Simulation summary

## Mg3CdO4 in Pm-3m
PBE+D4 results
remark: doubtful: it includes the strain energy of another functional's geometry
enthalpy of mixing ΔH_mix from the Fm-3m end members MgO and CdO: 126.3 meV per atom

## MgCdO2 in P4/mmm, #123
DFT-LDA results
remark: doubtful: it includes the strain energy of another functional's geometry
enthalpy of mixing ΔH_mix from the Fm-3m end members MgO and CdO: 135.9 meV per atom